Calculated properties

Compound  Symmetry  System  Method  Theoretical Eg [eV]  observed
zinc-blende ZnS  F-43m  -  r2SCAN  2.72  band gap 3.6 eV (sphalerite, at Γ)
strontium lead fluoride (SrPbF₆)  R3̄  -  r2SCAN  3.59  -
MgPo  F4̄3m  -  LDA (VWN)  0.98  -
CsGeSb  P6₃mc  -  r²SCAN0  1.11  -
sodium gold copper selenide (Na₂AuCuSe₂)  C2/m  -  PBEsol  0.51  -
UNi₂ intermetallic  Cmcm  -  HSE06  0.00  UNi2 (hexagonal Laves, P63/mmc): band gap 0 eV (a metal, no gap)
La2Fe2SiGe3  Cm  -  HSE06  0.00  -
MgCd₄S₂Se₃  R3m  -  HSE06  1.82  -
GeF₄  C2/c  -  DD-r²SCANH  13.09  -
Cd₂TeSO₈  P4̄m2  -  PBEsol  2.00  -
CsCrSO6  P312  spins parallel  M11  7.45  -
SnSi4CGe4  I-4m2  +6.75% shear strain between [110] and [001]  HSE06  0.00  -
C₁₀H₁₂As₂O₄  P1̄  -  HSE06+D3  5.01  -
francium potassium scandium chloride (Fr₂KScCl₆)  Fm3̄m  -  HSE06  5.70  -
NbSeTe  -  atomically thin sheet, at the lattice parameters of MoSeTe  rSCAN  0.00  -
Na₂BeGeP₂  P3m1  at the lattice parameters of Na₂BeGeAs₂  LDA  0.93  -
LaIrGa5  P4/mmm  -  r2SCAN  0.00  -
Ga₄NAs₃  Pmm2  -  HSE06  0.00  -
cadmium indium antimonide (Cd₆InSb)  I4/mmm  -  HISS  0.00  -
PtFe₄Ni₃ intermetallic  C2  -  HSE06  0.00  -
Sc2PtGa  P4/mmm  on the lattice of Sc2CoGa  PBEsol  0.00  -
RuIn3  P42/mnm  +3% biaxial strain in the (110) plane, other dimensions held  PBEsol  0.19  -
Ca2Ta2O7  Fd-3m  +2% biaxial strain in the (001) plane, other dimensions held  HSE06  3.70  -
In₂B₂N₃P  Imm2  -  MS2  0.16  -
La4OsRhFe2Si8  Cm  -  HSE06  0.00  -
BaCaSnBiO6  F-43m  at 9 GPa  HSE06  0.00  -
tungsten tin sulfide (WSnS₄)  Cm  at the lattice parameters of WSnSe₄  r2SCAN  0.00  -
In₄Co intermetallic  Ibam  at the lattice parameters of Mg₄Co  HSE06  0.00  -
strontium palladium silicide (SrPd₂Si₂)  P4/nmm  +3.38% [001]/[110] shear strain  LDA  0.00  -
BaLuLiTe3  P21/m  -  TASK  2.05  -
ordered Si₀.₅Ge₀.₃₇₅Sn₀.₁₂₅  Amm2  -  LDA  0.00  -
Ag₂HgZrS₂Te₂  C2  -  HSE06  1.11  -